When an YBa₅O₆(101̄) slab (#12) is calculated with r2SCAN, the work function Φ is 2.5 eV.
When stannite SnHgCu₂Se₄ (#121) is calculated with r2SCAN+rVV10, the elongation of the equilibrium crystal shape is 1, the flatness of the crystal's equilibrium form is 1.18, the largest {hkl} Wulff area fraction is 31 %, the Wulff-averaged surface energy is 0.50 J/m², the formation energy ΔEf for a 5 nm crystallite is -0.224 eV atom⁻¹ and the Wulff shape sphericity Ψ is 0.95.